DFT results

With r2SCAN+rVV10//rev-vdW-DF2, we obtain for Ru(acac)3 adsorbed on Al-terminated RuAl(100) precovered with 14.9 Al per nm² (1.61 nm² cell, acac: acetylacetonate) (remark: the same calculation in rev-vdW-DF2 missed its lab check on clean surfaces; the layer is metastable) an E_ads (negative if bound) of -4.08 eV. With DFT (r2SCAN), we obtain for an O atom (bonded to 2 In and 2 Zn; 2.61 Å from the defect) at an O vacancy with one H 2.4 Å away (charge -1; as H on metal; the missing O was bonded to 3 In and 1 Ga; the metals nearest to the vacant site are Ga at 1.4 Å, In at 1.9 Å, In at 2.1 Å, In at 2.5 Å and Ga at 3.4 Å) in amorphous InGaZnO₄ (remark: such values missed their lab check; a learned potential made the glass; it may ionize in a larger cell; metals trap two of the electrons, and in HSE06 such forms are almost never as stable as charge +1) an oxygen-17 quadrupolar coupling C_Q of 4.04 MHz and an asymmetry η_Q of the quadrupole coupling tensor of 0.75.